one F atom replacing one O atom in a-InGaZnO4 (½F2 and ½O2 reservoirs, electron chemical potential at the CBM, O site with Ga/Zn/In bonds of 1.89/2.02/2.18 Å in the defect-free cell) was studied in DFT-HSE06 (remark: a learned potential made the glass; not checked against measurements; one site in one model), where its defect formation energy, q = +1 equals -0.97 eV and its defect formation energy, q = -1 equals 1.63 eV.

Within r2SCAN+rVV10//rev-vdW-DF2, CNC(CH3)NC adsorbed on the Ru(10-15) surface (remark: the same calculation in rev-vdW-DF2 missed its lab check) is found to have an energy of formation from CH4(g), NH3(g) and H2(g) of 4.64 eV.